## a-InGaZnO4 functionalized with OH at 6.9 groups/nm², O atom (in CH3O; bonded to C, and to Ga of the surface; accepting an H bond from O) of reacted MeOH (split into CH3O (on Ga) and H (on O)), coverage 0.86 per nm²
r2SCAN ΔSCF on r2SCAN+rVV10 geometries results
remark: not checked against measurements; one small patch, and a learned potential made the glass; the surface is metastable, as it has a lower form; other products may be lower
O 1s BE shift from O bonded to H and C in methanol vapor: -3.12 eV
initial-state part of the O 1s shift (relative to O bonded to H and C in gaseous MeOH): -0.73 eV
final-state (screening) part of the O 1s shift (relative to O bonded to H and C in gaseous MeOH): -2.39 eV

## single HF molecule on a pristine freestanding hexagonal SiO2 bilayer, at the transition state for passing through
r2SCAN+rVV10 results
remark: within the noise
frozen-sheet imaginary wave number ν̃‡ along the reaction coordinate: 89 cm⁻¹